First-principles data

crystal  symmetry  system  functional  average outward movement of the atoms coordinating the defect site [angstrom]  largest atomic shift in the host crystal [angstrom]
GeBrAt  P3m1, trigonal  neutral point defect At_Br, simulation box of 27 atoms  r2SCAN+rVV10  0.033  0.034
CsRbAg2HfSe4  P2, monoclinic  neutral point defect Va_Ag (site 1 of 2), simulation box of 36 atoms  r²SCAN  0.021  0.204